A two-dimensional structure of Sc2SeS2 was studied in HSE03, where its electron affinity equals 4.85 eV. Within PBE0@PBE, a (10-10)-oriented YF3 surface (P-3m1, no. 164) (d_slab = 10.2 Å) is found to have an electron affinity of 1.08 eV. Within HSE06@PBE, a (100)-oriented β-GaAlO3 surface (d_slab = 11.8 Å) is found to have an electron affinity of 3.44 eV. Within PBE+D4, the (100) surface of Ga2AlSb3 (I-4m2) (6.6 Å film) is found to have an electron affinity of 4.64 eV. Within PBE+D3, a sheet of In2TeSe (R3m) (1 layer) (remark: doubtful) is found to have an electron affinity of 4.42 eV. a (100)-oriented ordered Sn0.5Si0.5O2 surface (Pmn2_1, no. 31) (d_slab = 5.9 Å) was studied in PBE0@PBE, where its electron affinity equals 5.43 eV. Within LDA, a (100)-oriented ordered Ge0.5Si0.5O2 surface (Cmmm, no. 65) (d_slab = 6.1 Å) is found to have an electron affinity of 5.47 eV. Within LDA, a two-dimensional structure of ordered GaTe0.5Se0.5 (R3m, no. 160) (thickness 1 layer) (remark: doubtful) is found to have an electron affinity of 3.98 eV. Within LDA, a two-dimensional structure of GeSb2Se2Te2 (R3m, no. 160) (thickness 1 layer) (remark: doubtful) is found to have an electron affinity of 5.18 eV. A two-dimensional structure of InGa5Se4S2 (Cm, no. 8) (2 monolayers) was studied in HSE06@PBE (remark: doubtful), where its electron affinity equals 3.73 eV. a (100)-oriented monoclinic Y2O3 surface (d_slab = 4.5 Å) was studied in GGA-PBE, where its electron affinity equals 1.33 eV. Experiment gives Y2O3 (Ia-3) an electron affinity of 1.84 eV. Within LDA, a (010)-oriented Nb2Se3 surface (P2_1/m, no. 11) (d_slab = 5.2 Å) is found to have an electron affinity of 4.73 eV. A (110) thin film of InAs (~9 Å thick, outermost As replaced by P) was studied in r2SCAN+D4, where its electron affinity equals 4.09 eV. a (0001)-oriented ilmenite-type MnNiO3 surface (R-3, no. 148) (d_slab = 18.2 Å) was studied in GGA-PBE (remark: not the ground state; doubtful), where its electron affinity equals 4.68 eV. a (100)-oriented ordered Sc0.75Al0.25N surface (I4/mmm, no. 139) (d_slab = 4.4 Å) was studied in r²SCAN, where its electron affinity equals 2.25 eV. Within r²SCAN, the (100) surface of tetragonal SrTiO3 (I4/mcm) (11.1 Å film) is found to have an electron affinity of 3.58 eV. Measurements on SrTiO3 (Pm-3m) find an electron affinity of 3.9 eV. Within GGA-PBE, a (11-20)-oriented ordered Ga0.6Al0.4As0.4Sb0.6 surface (R3m, no. 160) (d_slab = 8.5 Å) is found to have an electron affinity of 3.97 eV. Within GGA-PBEsol, a (11-20)-oriented SnSi5 surface (P3m1, no. 156) (H-passivated thin film, t = 5.9 Å) is found to have an electron affinity of 3.43 eV. Within GGA-PBE, a neutral Se vacancy in a sheet of WSeTe (36-atom cell) (remark: doubtful) is found to have an electron affinity of 4.13 eV. a (010)-oriented Ge2N2O surface (Cmc2_1, no. 36) (d_slab = 11.6 Å) was studied in GGA-PBE, where its electron affinity equals 4.62 eV. Within LDA, a (100)-oriented monoclinic InGaO3 surface (d_slab = 6.3 Å) is found to have an electron affinity of 5.18 eV. Within GGA-PBEsol, the (11-20) face of greenockite (CdS) (d_slab = 4.1 Å) is found to have an electron affinity of 3.79 eV. In experiments on CdS (P63mc), the electron affinity is 4.5 eV (n-type). Within GGA-PBE, the (11-20) surface of B2AlP2As (P3m1) (3.5 Å film) is found to have an electron affinity of 4.11 eV. Within PBEsol+D3(BJ), a sheet of Sn2GeSe6 (C2/m) (2 layers) is found to have an electron affinity of 5.58 eV. Within r²SCAN, a two-dimensional structure of ScBiSb2Te6 (remark: doubtful) is found to have an electron affinity of 4.02 eV. Within GGA-PBEsol, a (100)-oriented BaCa2As2 surface (Cmc2_1, no. 36) (d_slab = 6.9 Å) is found to have an electron affinity of 3.18 eV. A two-dimensional structure of GeS2 (P4_2/nmc, no. 137) (4 monolayers) was studied in PBE+D3(BJ), where its electron affinity equals 4.44 eV. a (100)-oriented Ge5Si surface (I-4m2, no. 119) (H-passivated thin film, t = 4.0 Å) was studied in PBE0@PBE, where its electron affinity equals 2.44 eV. Within HSE06@PBE, the (110) face of stishovite (SiO2) (d_slab = 14.8 Å) is found to have an electron affinity of 3.37 eV. In the lab, SiO2 (amorphous) shows an electron affinity of 0.9 eV (298 K). a (11-20)-oriented CuPt-ordered In0.5Ga0.5P surface (R3m, no. 160) (d_slab = 4.0 Å) was studied in LDA, where its electron affinity equals 3.93 eV. Within revTPSS, the (110) surface of NaNO2 (Imm2) (9.1 Å film) is found to have an electron affinity of 2.96 eV. The (11-20) surface of CdHgZn3S5 (R3m) (3.9 Å film) was studied in GGA-PBE, where its electron affinity equals 3.32 eV.